ordered Ba₀.₅Sr₀.₅FeO₃ (space group #225) by GGA-PBEsol -> energy relative to the composition-weighted average of BaFeO₃ and SrFeO₃ in their Pm3̄m forms 8.663 meV per atom, Voigt-Reuss-Hill Poisson ratio ν_VRH 0.243, longitudinal wave velocity of the polycrystalline aggregate 6.867 km s⁻¹, polycrystalline shear wave velocity 4.002 km s⁻¹, θ_D from elastic constants 588.8 K